C in place of one Mo atom 1.4 Å below the Mo(100) surface, C relaxes off the site by RPBE on rescaled rev-vdW-DF2 geometries (remark: the same calculation in rev-vdW-DF2 missed its lab check on pure metals; metastable, as a structure with a displaced host atom lies lower) → substitution energy of C for Mo (C referenced to gas-phase CH4 minus 2 H2, Mo to solid Mo) 2.28 eV, impurity segregation energy, E(this site) − E(same site type 4.6 Å deep) -1.69 eV
palladium replacing one silicon atom in the topmost atomic plane of the nickel/silicon-terminated (111) surface of NiSi, axis convention b < a < c by rev-vdW-DF2 (remark: this method missed its lab check on pure metals) → substitutional energy of Pd at the Si site (μ_Pd and μ_Si from the pure solids) 0.68 eV, impurity segregation energy, E(this site) − E(same site type 4.9 Å deep) -0.66 eV
single F-for-Si substitution in the terminating Si plane of PtSi(011), unit cell with b < a < c, F leaves the site during geometry optimization by r2SCAN+rVV10 on rescaled rev-vdW-DF2 geometries (remark: the same calculation in rev-vdW-DF2 missed its lab check on pure metals; metastable, as the impurity lies over 1 eV lower away from the site) → substitution energy of F for Si (F referenced to gas-phase HF minus ½ H2, Si to solid Si) 0.78 eV, impurity segregation energy, E(this site) − E(same site type 5.1 Å deep) -1.47 eV
I substituting for one Rh atom at a depth of 4.0 Å in Rh(110) by RPBE on rescaled rev-vdW-DF2 geometries (remark: the same calculation in rev-vdW-DF2 missed its lab check on pure metals) → substitution energy of I for Rh (I referenced to gas-phase HI minus ½ H2, Rh to solid Rh) 2.66 eV, impurity segregation energy, E(this site) − E(same site type 5.2 Å deep) -0.10 eV
single Mg-for-Co substitution 0.7 Å under the terminating Si plane of CoSi2(111), Mg displaced from the lattice site after relaxation by RPBE on rescaled rev-vdW-DF2 geometries (remark: the same calculation in rev-vdW-DF2 missed its lab check on pure metals; the thin clean slab is slightly more stable with its upper planes slid) → incorporation energy of Mg in place of Co with respect to crystalline Mg and ferromagnetic crystalline Co 1.29 eV
substitutional Zn on one Si site 0.5 Å below the Si-terminated (112) surface of tetragonal MoSi2 by r2SCAN+rVV10 on rescaled rev-vdW-DF2 geometries (remark: the same calculation in rev-vdW-DF2 missed its lab check on pure metals) → substitutional energy of Zn at the Si site (μ_Zn and μ_Si from the pure solids) 0.25 eV, impurity segregation energy, E(this site) − E(same site type 4.4 Å deep) -0.93 eV
Ni in place of one Ru atom 3.9 Å below the stepped Ru(10-15) surface by r2SCAN+rVV10 on rescaled rev-vdW-DF2 geometries (remark: the same calculation in rev-vdW-DF2 missed its lab check on pure metals) → substitutional defect formation energy E_f (μ_Ni from ferromagnetic bulk Ni, μ_Ru from bulk Ru) 0.43 eV
Mn substituting for one Cu atom at a depth of 1.2 Å in Cu(110) by rev-vdW-DF2 (remark: this method missed its lab check on pure metals) → substitutional formation energy referenced to a free Mn atom and solid Cu -3.43 eV, impurity segregation energy, E(this site) − E(same site type 3.7 Å deep) -0.05 eV
single Ge-for-Si substitution 4.6 Å deep in the Si/Ti-terminated C54-TiSi2(131) slab, a < b < c setting by r2SCAN+rVV10 on rescaled rev-vdW-DF2 geometries (remark: the same calculation in rev-vdW-DF2 missed its lab check on pure metals) → substitutional energy of Ge at the Si site (μ_Ge and μ_Si from the pure solids) 0.26 eV
Ag substituting for one Ir atom at a depth of 4.4 Å in Ir(111) by rev-vdW-DF2 (remark: this method missed its lab check on pure metals) → substitutional energy of Ag at the Ir site (μ_Ag and μ_Ir from the pure solids) 1.53 eV
O in place of one Al atom 5.4 Å below the Al-terminated Al3Ti(110) surface, O relaxes off the site by rev-vdW-DF2 (remark: this method missed its lab check on pure metals) → reaction energy for substituting O for Al, consuming H2O(g) and releasing H2(g) and Al(s) 1.36 eV
(110) face of tantalum with one cobalt atom incorporated substitutionally in its first atomic layer by rev-vdW-DF2 (remark: this method missed its lab check on pure metals; a lower magnetic state may have been missed) → substitutional defect formation energy E_f (μ_Co from ferromagnetic bulk Co, μ_Ta from bulk Ta) -0.25 eV